Computed values

| Crystal | Space group | Case | Functional | Relative contribution of acoustic phonons to the resistivity for conduction electrons, to the nearest 5 per cent [%] | HSE06 electron DOS effective mass [mₑ] |
|---|---|---|---|---|---|
| Na2CdO2 | I4/mmm | carriers: electrons | PBEsol, with HSE06's band energies | 5 | 0.60 |